At the HSE06 hybrid DFT level, CuAlF6 (space group R-3) shows a magnetic moment of 0.25 μB/atom. At the DFT-LDA level, the (001) surface of Cr2As (space group P4/nmm) (6.2 Å film) shows a magnetic moment of 0.33 μB/atom. According to HSE06 hybrid DFT, B2 USb(1 1 0) surface (10.4 Å thick layer) has a magnetic moment of 1.52 μB/atom. At the PBEsol+SOC level, FeCuO3 (space group R-3) (remark: not the ground state) shows a magnetic moment of 0.56 μB/atom. At the DFT (PBEsol) level, CeBr3 (space group P63/m) shows a magnetic moment of 0.25 μB/atom. At the DFT-LDA level, RhCoZnSn (space group F-43m) shows a magnetic moment of 0.00 μB/atom. At the MVS level, the (110) surface of VRuCoGa (space group P4mm) (8.4 Å film) shows a magnetic moment of 0.06 μB/atom. According to DFT (PBEsol), Ba2TmCu3O6 (space group P4/mmm) has a magnetic moment of 0.17 μB/atom. According to r2SCAN meta-GGA, Fe2Pt3Cu (space group P4/mmm) has a magnetic moment of 1.20 μB/atom. According to HSEsol, ZnVO3 (space group Cmcm) has a magnetic moment of 0.20 μB/atom. At the HISS level, CrTi2Te4(1 1 0) surface (space group C2/m) (3.6 Å thick layer) shows a magnetic moment of 0.86 μB/atom. At the r2SCAN meta-GGA level, Ni7Cu5 (space group Pmm2) shows a magnetic moment of 0.32 μB/atom. According to r2SCAN meta-GGA, Cs2Cu2CrTe4 (space group C2/m) has a magnetic moment of 0.31 μB/atom. At the DFT-LDA level, the (100) surface of MnCo (space group Pmma) (5.8 Å film) (remark: doubtful) shows a magnetic moment of 0.14 μB/atom. At the LAK level, CrSi2(0 0 1) surface (space group Fddd) (10.5 Å thick layer) shows a magnetic moment of 0.27 μB/atom. According to BEEF-vdW, the (110) surface of Ta2Nb2CrN5 (space group I4mm) (4.3 Å film) (remark: not the ground state) has a magnetic moment of 0.22 μB/atom. According to HISS, monoclinic EuI2(0 0 1) surface (7.7 Å thick layer) has a magnetic moment of 2.33 μB/atom. At the HSE06+D3(BJ) level, a freestanding sheet of Mo4ReS9Te (space group Cm) (N = 2 layers) shows a magnetic moment of 0.04 μB/atom. At the SOGGA level, Mn5Co2(1 1 0) surface (space group C2/c) (7.9 Å thick layer) (remark: doubtful) shows a magnetic moment of 0.22 μB/atom. According to HSE06 hybrid DFT, InCo3N (space group Pm-3m) has a magnetic moment of 0.62 μB/atom. According to optB88-vdW, Sc2TiZn6 (space group P6/mmm) has a magnetic moment of 0.09 μB/atom. According to DFT (PBEsol), Mn2Fe5(0 0 1) surface (space group P-1) (12.3 Å thick layer) has a magnetic moment of 1.99 μB/atom. At the r2SCAN meta-GGA level, MnPt2Al4(0001) surface (space group R-3m) (13.5 Å thick layer) shows a magnetic moment of 0.48 μB/atom. At the r2SCAN meta-GGA level, GdPtAl4Ge2 (space group C2/m) shows a magnetic moment of 0.88 μB/atom.